* the gas-phase ligand exchange Ti(CH3)Cl3 + Zn(C2H5)2 → Ti(C2H5)Cl3 + Zn(C2H5)(CH3): transition-state theory with Eckart tunneling on PBE0-D3(BJ)//ωB97X-D3(BJ) (remark: not checked against measurements; a lower saddle may exist) log10 k at 100 °C (high-pressure limit, k in cm³ molecule⁻¹ s⁻¹) -19.1, log10 k at 200 °C (high-pressure limit, k in cm³ molecule⁻¹ s⁻¹) -18.5, log10 k at 300 °C (high-pressure limit, k in cm³ molecule⁻¹ s⁻¹) -18.1, log10 k at 400 °C (high-pressure limit, k in cm³ molecule⁻¹ s⁻¹) -17.8
* exchange reaction ReCl5(g) + BH3(g) → ReHCl4(g) + BH2Cl(g): transition-state theory with Eckart tunneling on PW6B95-D3(BJ)//ωB97X-D3(BJ) (ωB97X-V for some structures) (remark: not checked against measurements; overstated, as the saddle lies below the reactants; strong spin-orbit coupling is left out) log10 k at 100 °C (high-pressure limit, k in cm³ molecule⁻¹ s⁻¹) -11.1, log10 k at 200 °C (high-pressure limit, k in cm³ molecule⁻¹ s⁻¹) -11.3, log10 k at 300 °C (high-pressure limit, k in cm³ molecule⁻¹ s⁻¹) -11.3, log10 k at 400 °C (high-pressure limit, k in cm³ molecule⁻¹ s⁻¹) -11.4
* the gas-phase abstraction SiCl4 + GeH3 → SiCl3 + GeH3Cl: transition-state theory with Eckart tunneling on CCSD(T)//ωB97X-D3(BJ) (remark: this method's rates of abstraction were about tenfold off measurements; its basis overbinds saddles with such heavy atoms, so the barrier is probably too low) log10 k at 100 °C (high-pressure limit, k in cm³ molecule⁻¹ s⁻¹) -25.1, log10 k at 200 °C (high-pressure limit, k in cm³ molecule⁻¹ s⁻¹) -22.4, log10 k at 300 °C (high-pressure limit, k in cm³ molecule⁻¹ s⁻¹) -20.6, log10 k at 400 °C (high-pressure limit, k in cm³ molecule⁻¹ s⁻¹) -19.4
* insertion channel of the gas-phase SiF2 + SiBr4 reaction leading to SiBr3SiBrF2: transition-state theory with Eckart tunneling on ωB97M-V//ωB97X-D3(BJ) (remark: this method missed its lab check on rates; may be far slower at low pressure) log10 k at 100 °C (high-pressure limit, k in cm³ molecule⁻¹ s⁻¹) -24.2, log10 k at 200 °C (high-pressure limit, k in cm³ molecule⁻¹ s⁻¹) -22.1, log10 k at 300 °C (high-pressure limit, k in cm³ molecule⁻¹ s⁻¹) -20.7, log10 k at 400 °C (high-pressure limit, k in cm³ molecule⁻¹ s⁻¹) -19.7
* gas-phase abstraction Pt(CH3)3Cp + CH3 → Pt(CH2)(CH3)2Cp + CH4: transition-state theory with Eckart tunneling on ωB97M-V//ωB97X-D3(BJ) (remark: not checked against measurements) log10 k at 100 °C (high-pressure limit, k in cm³ molecule⁻¹ s⁻¹) -19.1, log10 k at 200 °C (high-pressure limit, k in cm³ molecule⁻¹ s⁻¹) -18.1, log10 k at 300 °C (high-pressure limit, k in cm³ molecule⁻¹ s⁻¹) -17.3, log10 k at 400 °C (high-pressure limit, k in cm³ molecule⁻¹ s⁻¹) -16.7
* the gas-phase ligand exchange SnCl4 + SiF4 → SnCl3F + SiClF3: transition-state theory with Eckart tunneling on PW6B95-D3(BJ)//ωB97X-D3(BJ) (remark: not checked against measurements) log10 k at 100 °C (high-pressure limit, k in cm³ molecule⁻¹ s⁻¹) -31.2, log10 k at 200 °C (high-pressure limit, k in cm³ molecule⁻¹ s⁻¹) -27.6, log10 k at 300 °C (high-pressure limit, k in cm³ molecule⁻¹ s⁻¹) -25.2, log10 k at 400 °C (high-pressure limit, k in cm³ molecule⁻¹ s⁻¹) -23.5
* exchange reaction NbI5(g) + BCl3(g) → NbClI4(g) + BCl2I(g): transition-state theory with Eckart tunneling on PBE0-D3(BJ)//ωB97X-D3(BJ) (remark: not checked against measurements) log10 k at 100 °C (high-pressure limit, k in cm³ molecule⁻¹ s⁻¹) -17.8, log10 k at 200 °C (high-pressure limit, k in cm³ molecule⁻¹ s⁻¹) -17.2, log10 k at 300 °C (high-pressure limit, k in cm³ molecule⁻¹ s⁻¹) -16.8, log10 k at 400 °C (high-pressure limit, k in cm³ molecule⁻¹ s⁻¹) -16.5
* gas-phase protonolysis of the Rh–Cp bond in CpRh(CO)2 by PH3, giving Rh(PH2)(CO)2 + CpH: transition-state theory with Eckart tunneling on r2SCAN-D4//ωB97X-D3(BJ) (remark: the same calculation in ωB97M-V missed its lab check on rates) log10 k at 100 °C (high-pressure limit, k in cm³ molecule⁻¹ s⁻¹) -26.8, log10 k at 200 °C (high-pressure limit, k in cm³ molecule⁻¹ s⁻¹) -22.8, log10 k at 300 °C (high-pressure limit, k in cm³ molecule⁻¹ s⁻¹) -20.8, log10 k at 400 °C (high-pressure limit, k in cm³ molecule⁻¹ s⁻¹) -19.6
* protonolysis reaction SiBr2Cl2(g) + HCl(g) → SiBrCl3(g) + HBr(g): transition-state theory with Eckart tunneling on r2SCAN-D4//ωB97X-D3(BJ) (remark: the same calculation in ωB97M-V missed its lab check on rates) log10 k at 100 °C (high-pressure limit, k in cm³ molecule⁻¹ s⁻¹) -34.0, log10 k at 200 °C (high-pressure limit, k in cm³ molecule⁻¹ s⁻¹) -29.5, log10 k at 300 °C (high-pressure limit, k in cm³ molecule⁻¹ s⁻¹) -26.6, log10 k at 400 °C (high-pressure limit, k in cm³ molecule⁻¹ s⁻¹) -24.6
* gas-phase ligand exchange CpMo(CO)2(allyl) + SiH(CH3)3 → CpMo(CO)2H + Si(CH2CHCH2)(CH3)3: transition-state theory with Eckart tunneling on ωB97M-V//ωB97X-D3(BJ) (remark: not checked against measurements) log10 k at 100 °C (high-pressure limit, k in cm³ molecule⁻¹ s⁻¹) -39.5, log10 k at 200 °C (high-pressure limit, k in cm³ molecule⁻¹ s⁻¹) -34.5, log10 k at 300 °C (high-pressure limit, k in cm³ molecule⁻¹ s⁻¹) -31.2, log10 k at 400 °C (high-pressure limit, k in cm³ molecule⁻¹ s⁻¹) -28.8
* gas-phase protolysis SiH(CH3)3 + CH3C(O)OH → SiH(CH3)2(OC(CH3)(O)) + CH4: transition-state theory with Eckart tunneling on PBE0-D3(BJ)//ωB97X-D3(BJ) (remark: the same calculation in ωB97M-V missed its lab check on rates) log10 k at 100 °C (high-pressure limit, k in cm³ molecule⁻¹ s⁻¹) -35.3, log10 k at 200 °C (high-pressure limit, k in cm³ molecule⁻¹ s⁻¹) -31.2, log10 k at 300 °C (high-pressure limit, k in cm³ molecule⁻¹ s⁻¹) -28.4, log10 k at 400 °C (high-pressure limit, k in cm³ molecule⁻¹ s⁻¹) -26.4
* the gas-phase ligand exchange GeH2(CH3)2 + Al(CH3)3 → GeH(CH3)3 + AlH(CH3)2: transition-state theory with Eckart tunneling on r2SCAN-D4//ωB97X-D3(BJ) (remark: not checked against measurements) log10 k at 100 °C (high-pressure limit, k in cm³ molecule⁻¹ s⁻¹) -27.2, log10 k at 200 °C (high-pressure limit, k in cm³ molecule⁻¹ s⁻¹) -24.6, log10 k at 300 °C (high-pressure limit, k in cm³ molecule⁻¹ s⁻¹) -22.9, log10 k at 400 °C (high-pressure limit, k in cm³ molecule⁻¹ s⁻¹) -21.7
* protonolysis reaction ZrClI3(g) + HI(g) → ZrI4(g) + HCl(g): transition-state theory with Eckart tunneling on PBE0-D3(BJ)//ωB97X-D3(BJ) (remark: the same calculation in ωB97M-V missed its lab check on rates) log10 k at 100 °C (high-pressure limit, k in cm³ molecule⁻¹ s⁻¹) -16.9, log10 k at 200 °C (high-pressure limit, k in cm³ molecule⁻¹ s⁻¹) -16.2, log10 k at 300 °C (high-pressure limit, k in cm³ molecule⁻¹ s⁻¹) -15.7, log10 k at 400 °C (high-pressure limit, k in cm³ molecule⁻¹ s⁻¹) -15.3
* exchange reaction Ga(CH3)3(g) + SiF4(g) → Ga(CH3)2F(g) + SiF3CH3(g): transition-state theory with Eckart tunneling on r2SCAN-D4//ωB97X-D3(BJ) (remark: not checked against measurements) log10 k at 100 °C (high-pressure limit, k in cm³ molecule⁻¹ s⁻¹) -24.0, log10 k at 200 °C (high-pressure limit, k in cm³ molecule⁻¹ s⁻¹) -22.0, log10 k at 300 °C (high-pressure limit, k in cm³ molecule⁻¹ s⁻¹) -20.7, log10 k at 400 °C (high-pressure limit, k in cm³ molecule⁻¹ s⁻¹) -19.7
* gas-phase silylation reaction WOF4 + SiH2Cl2 → WO(SiHCl2)F3 + HF: transition-state theory with Eckart tunneling on PBE0-D3(BJ)//ωB97X-D3(BJ) (ωB97X-V for some structures) (remark: not checked against measurements) log10 k at 100 °C (high-pressure limit, k in cm³ molecule⁻¹ s⁻¹) -40.2, log10 k at 200 °C (high-pressure limit, k in cm³ molecule⁻¹ s⁻¹) -34.7, log10 k at 300 °C (high-pressure limit, k in cm³ molecule⁻¹ s⁻¹) -31.1, log10 k at 400 °C (high-pressure limit, k in cm³ molecule⁻¹ s⁻¹) -28.6
* the gas-phase protolysis B(CH3)3 + CH3SH → B(CH3)2(SCH3) + CH4: transition-state theory with Eckart tunneling on PBE0-D3(BJ)//ωB97X-D3(BJ) (remark: the same calculation in ωB97M-V missed its lab check on rates) log10 k at 100 °C (high-pressure limit, k in cm³ molecule⁻¹ s⁻¹) -24.5, log10 k at 200 °C (high-pressure limit, k in cm³ molecule⁻¹ s⁻¹) -22.5, log10 k at 300 °C (high-pressure limit, k in cm³ molecule⁻¹ s⁻¹) -21.0, log10 k at 400 °C (high-pressure limit, k in cm³ molecule⁻¹ s⁻¹) -20.0
* vapor-phase oxidative addition (OA) step Rh(CH2CHCH2)(CO)2 + GeH4 → RhH(CH2CHCH2)(GeH3)(CO)2: transition-state theory with Eckart tunneling on CCSD(T)//ωB97X-D3(BJ) (remark: the same calculation in ωB97M-V missed its lab check on rates; part of the path wasn't followed, so the barrier may be higher; may be far slower at low pressure; its basis overbinds saddles with such heavy atoms, so the barrier is probably too low) log10 k at 100 °C (high-pressure limit, k in cm³ molecule⁻¹ s⁻¹) -14.3, log10 k at 200 °C (high-pressure limit, k in cm³ molecule⁻¹ s⁻¹) -14.2, log10 k at 300 °C (high-pressure limit, k in cm³ molecule⁻¹ s⁻¹) -14.1, log10 k at 400 °C (high-pressure limit, k in cm³ molecule⁻¹ s⁻¹) -14.0
* the gas-phase oxidative addition CoH(PF3)3 + SiH2Cl2 → CoH(SiH2Cl)Cl(PF3)3: transition-state theory with Eckart tunneling on ωB97M-V//ωB97X-D3(BJ) (remark: this method missed its lab check on rates; overstated, as the saddle lies below the reactants; may be far slower at low pressure) log10 k at 100 °C (high-pressure limit, k in cm³ molecule⁻¹ s⁻¹) -15.5, log10 k at 200 °C (high-pressure limit, k in cm³ molecule⁻¹ s⁻¹) -15.6, log10 k at 300 °C (high-pressure limit, k in cm³ molecule⁻¹ s⁻¹) -15.7, log10 k at 400 °C (high-pressure limit, k in cm³ molecule⁻¹ s⁻¹) -15.8
* gas-phase abstraction Cu(P(CH3)3)(acac) + OH → Cu(CH3C(O)CHC(CH2)O)(P(CH3)3) + H2O, acac: acetylacetonate: transition-state theory with Eckart tunneling on r2SCAN-D4//ωB97X-D3(BJ) (remark: not checked against measurements) log10 k at 100 °C (high-pressure limit, k in cm³ molecule⁻¹ s⁻¹) -9.3, log10 k at 200 °C (high-pressure limit, k in cm³ molecule⁻¹ s⁻¹) -9.7, log10 k at 300 °C (high-pressure limit, k in cm³ molecule⁻¹ s⁻¹) -10.1, log10 k at 400 °C (high-pressure limit, k in cm³ molecule⁻¹ s⁻¹) -10.5
* gas-phase oxidative addition Ir(hfac)(CO) + N2H4 → Ir(hfac)(NH2)2(CO), hfac: hexafluoroacetylacetonate: transition-state theory with Eckart tunneling on PBE0-D3(BJ)//ωB97X-D3(BJ) (remark: the same calculation in ωB97M-V missed its lab check on rates; spin-contaminated; overstated, as the saddle lies below the reactants; may be far slower at low pressure) log10 k at 100 °C (high-pressure limit, k in cm³ molecule⁻¹ s⁻¹) -12.5, log10 k at 200 °C (high-pressure limit, k in cm³ molecule⁻¹ s⁻¹) -12.9, log10 k at 300 °C (high-pressure limit, k in cm³ molecule⁻¹ s⁻¹) -13.1, log10 k at 400 °C (high-pressure limit, k in cm³ molecule⁻¹ s⁻¹) -13.2
* protonolysis reaction SiH3N(CH3)2(g) + CH3CH(CH3)OH(g) → SiH3OCH(CH3)2(g) + HN(CH3)2(g): transition-state theory with Eckart tunneling on PBE0-D3(BJ)//ωB97X-D3(BJ) (remark: the same calculation in ωB97M-V missed its lab check on rates) log10 k at 100 °C (high-pressure limit, k in cm³ molecule⁻¹ s⁻¹) -22.0, log10 k at 200 °C (high-pressure limit, k in cm³ molecule⁻¹ s⁻¹) -20.8, log10 k at 300 °C (high-pressure limit, k in cm³ molecule⁻¹ s⁻¹) -20.0, log10 k at 400 °C (high-pressure limit, k in cm³ molecule⁻¹ s⁻¹) -19.3
* bimolecular gas-phase abstraction step O + Al(CH3)2Cl → Al(CH2)(CH3)Cl + OH: transition-state theory with Eckart tunneling on ωB97M-V//ωB97X-D3(BJ) (remark: in ωB97M-V at 300 °C it's limited by collisions, so only an upper bound; overstated, as the saddle lies below the reactants; the pair may be trapped as a complex) log10 k at 100 °C (high-pressure limit, k in cm³ molecule⁻¹ s⁻¹) -9.2, log10 k at 200 °C (high-pressure limit, k in cm³ molecule⁻¹ s⁻¹) -9.2, log10 k at 300 °C (high-pressure limit, k in cm³ molecule⁻¹ s⁻¹) -9.1, log10 k at 400 °C (high-pressure limit, k in cm³ molecule⁻¹ s⁻¹) -9.1
* gas-phase ligand exchange Ru(acac)3 + BH3 → RuH(acac)2 + BH2OC(CH3)(CHC(CH3)(O)), acac: acetylacetonate: transition-state theory with Eckart tunneling on PW6B95-D3(BJ)//ωB97X-D3(BJ) (remark: not checked against measurements; overstated, as the saddle lies below the reactants) log10 k at 100 °C (high-pressure limit, k in cm³ molecule⁻¹ s⁻¹) -10.7, log10 k at 200 °C (high-pressure limit, k in cm³ molecule⁻¹ s⁻¹) -11.5, log10 k at 300 °C (high-pressure limit, k in cm³ molecule⁻¹ s⁻¹) -12.0, log10 k at 400 °C (high-pressure limit, k in cm³ molecule⁻¹ s⁻¹) -12.3
* the gas-phase oxidative addition CoCl2 + CH3CH2I → Co(C2H5)Cl2I: transition-state theory with Eckart tunneling on PW6B95-D3(BJ)//ωB97X-D3(BJ) (remark: the same calculation in ωB97M-V missed its lab check on rates; needs a change of spin, so may be far slower; may be far slower at low pressure; backside and radical paths weren't searched) base-10 logarithm of the bimolecular rate constant in cm³/(molecule·s) at 100 °C for the quartet pathway in the high-pressure limit -23.7, base-10 logarithm of the bimolecular rate constant in cm³/(molecule·s) at 200 °C for the quartet pathway in the high-pressure limit -21.5, base-10 logarithm of the bimolecular rate constant in cm³/(molecule·s) at 300 °C for the quartet pathway in the high-pressure limit -20.0, base-10 logarithm of the bimolecular rate constant in cm³/(molecule·s) at 400 °C for the quartet pathway in the high-pressure limit -19.0
* Rh(acac) + HF → RhH(acac)F (oxidative addition, gas phase), acac: acetylacetonate: transition-state theory with Eckart tunneling on PBE0-D3(BJ)//ωB97X-D3(BJ) (remark: the same calculation in ωB97M-V missed its lab check on rates; a ground state's spin is unsure; needs a change of spin, so may be far slower; another path, which needs no crossing of spins, may set the rate; may be far slower at low pressure) common logarithm of the limiting high-pressure second-order rate constant in cm³/(molecule·s) at 100 °C via the singlet pathway -13.2, common logarithm of the limiting high-pressure second-order rate constant in cm³/(molecule·s) at 200 °C via the singlet pathway -13.2, common logarithm of the limiting high-pressure second-order rate constant in cm³/(molecule·s) at 300 °C via the singlet pathway -13.2, common logarithm of the limiting high-pressure second-order rate constant in cm³/(molecule·s) at 400 °C via the singlet pathway -13.2
* the gas-phase abstraction Ir(EtCp)(CO)2 + NH2 → Ir(cyclo[C(CHCH3)CHCHCHCH])(CO)2 + NH3: transition-state theory with Eckart tunneling on PW6B95-D3(BJ)//ωB97X-D3(BJ) (remark: not checked against measurements) log10 k at 100 °C (high-pressure limit, k in cm³ molecule⁻¹ s⁻¹) -14.8, log10 k at 200 °C (high-pressure limit, k in cm³ molecule⁻¹ s⁻¹) -14.5, log10 k at 300 °C (high-pressure limit, k in cm³ molecule⁻¹ s⁻¹) -14.3, log10 k at 400 °C (high-pressure limit, k in cm³ molecule⁻¹ s⁻¹) -14.1
* protonolysis reaction In(CH3O)(CH3)2(g) + CH3OH(g) → In(CH3O)2(CH3)(g) + CH4(g): transition-state theory with Eckart tunneling on CCSD(T)//ωB97X-D3(BJ) (remark: the same calculation in ωB97M-V missed its lab check on rates; its basis overbinds saddles with such heavy atoms, so the barrier is probably too low) log10 k at 100 °C (high-pressure limit, k in cm³ molecule⁻¹ s⁻¹) -21.3, log10 k at 200 °C (high-pressure limit, k in cm³ molecule⁻¹ s⁻¹) -20.0, log10 k at 300 °C (high-pressure limit, k in cm³ molecule⁻¹ s⁻¹) -19.0, log10 k at 400 °C (high-pressure limit, k in cm³ molecule⁻¹ s⁻¹) -18.3
* the gas-phase insertion SiH3N(CH3)2 + GeH2 → CH3N(CH3)SiH2GeH3: transition-state theory with Eckart tunneling on PW6B95-D3(BJ)//ωB97X-D3(BJ) (remark: the same calculation in ωB97M-V missed its lab check on rates; part of the path wasn't followed, so the barrier may be higher; overstated, as the saddle lies below the reactants; may be far slower at low pressure) log10 k at 100 °C (high-pressure limit, k in cm³ molecule⁻¹ s⁻¹) -9.4, log10 k at 200 °C (high-pressure limit, k in cm³ molecule⁻¹ s⁻¹) -9.4, log10 k at 300 °C (high-pressure limit, k in cm³ molecule⁻¹ s⁻¹) -9.5, log10 k at 400 °C (high-pressure limit, k in cm³ molecule⁻¹ s⁻¹) -9.8
* protonolysis reaction Al(CH3)2Cl(g) + HBr(g) → Al(CH3)2Br(g) + HCl(g): transition-state theory with Eckart tunneling on r2SCAN-D4//ωB97X-D3(BJ) (remark: the same calculation in ωB97M-V missed its lab check on rates; overstated, as the saddle lies below the reactants) log10 k at 100 °C (high-pressure limit, k in cm³ molecule⁻¹ s⁻¹) -10.2, log10 k at 200 °C (high-pressure limit, k in cm³ molecule⁻¹ s⁻¹) -10.7, log10 k at 300 °C (high-pressure limit, k in cm³ molecule⁻¹ s⁻¹) -11.1, log10 k at 400 °C (high-pressure limit, k in cm³ molecule⁻¹ s⁻¹) -11.3
* the gas-phase silylation Co(CH2CHCH2)(CO)3 + SiHCl3 → Co(SiCl3)(CO)3 + CH3CHCH2: transition-state theory with Eckart tunneling on ωB97M-V//ωB97X-D3(BJ) (remark: not checked against measurements; part of the path wasn't followed, so the barrier may be higher) log10 k at 100 °C (high-pressure limit, k in cm³ molecule⁻¹ s⁻¹) -24.4, log10 k at 200 °C (high-pressure limit, k in cm³ molecule⁻¹ s⁻¹) -22.5, log10 k at 300 °C (high-pressure limit, k in cm³ molecule⁻¹ s⁻¹) -21.1, log10 k at 400 °C (high-pressure limit, k in cm³ molecule⁻¹ s⁻¹) -20.2
* exchange reaction SiF2(CH3)2(g) + Al(CH3)3(g) → SiF(CH3)3(g) + Al(CH3)2F(g): transition-state theory with Eckart tunneling on PW6B95-D3(BJ)//ωB97X-D3(BJ) (remark: not checked against measurements) log10 k at 100 °C (high-pressure limit, k in cm³ molecule⁻¹ s⁻¹) -23.3, log10 k at 200 °C (high-pressure limit, k in cm³ molecule⁻¹ s⁻¹) -21.7, log10 k at 300 °C (high-pressure limit, k in cm³ molecule⁻¹ s⁻¹) -20.5, log10 k at 400 °C (high-pressure limit, k in cm³ molecule⁻¹ s⁻¹) -19.7
* the gas-phase silylation Cu(P(CH3)3)(acac) + Si2H6 → Cu(P(CH3)3)(SiH3) + SiH3OC(CH3)(CHC(CH3)(O)), acac: acetylacetonate: transition-state theory with Eckart tunneling on ωB97M-V//ωB97X-D3(BJ) (remark: not checked against measurements) log10 k at 100 °C (high-pressure limit, k in cm³ molecule⁻¹ s⁻¹) -24.8, log10 k at 200 °C (high-pressure limit, k in cm³ molecule⁻¹ s⁻¹) -22.9, log10 k at 300 °C (high-pressure limit, k in cm³ molecule⁻¹ s⁻¹) -21.6, log10 k at 400 °C (high-pressure limit, k in cm³ molecule⁻¹ s⁻¹) -20.7